Calculated properties

Task: estimate the r2SCAN result for Mn2CuF9 (space group P-3m1, #164).
Answer: net magnetization 0.50 μB/atom

Task: estimate the revTPSS result for Nb2WMo (space group Immm).
Answer: net magnetization 0.00 μB/atom

Q: What does r2SCAN give for Zn7CoTa16N32 (space group P1)?
A: The net magnetization is 0.00 μB/atom.

Q: What does HSE06 give for ScY2N3 (space group P-3m1, #164)?
A: The net magnetization is 0.00 μB/atom.

Q: What does r2SCAN give for FePt2 (space group I41/amd)?
A: The net magnetization is 1.34 μB/atom.

Task: estimate the r2SCAN result for Co3Fe2Ge (space group P-3m1, #164).
Answer: net magnetization 1.83 μB/atom

Task: estimate the r2SCAN result for Y2RhSi (space group Amm2).
Answer: net magnetization 0.00 μB/atom

Q: What does r2SCAN give for Cu9BaSi4 (space group I4/mcm, #140)?
A: The net magnetization is 0.00 μB/atom.

Q: What does r2SCAN give for Sr5Sn2P6 (space group Pbam)?
A: The net magnetization is 0.00 μB/atom.

Q: What does PBEsol give for Co4Fe3Si (space group I4/mmm, #139)?
A: The net magnetization is 1.72 μB/atom.

Task: estimate the r2SCAN result for CuGe2As3 (space group Cc, #9).
Answer: net magnetization 0.00 μB/atom

Task: estimate the r2SCAN result for La2Ni4GeSb3 (space group P4mm).
Answer: net magnetization 0.00 μB/atom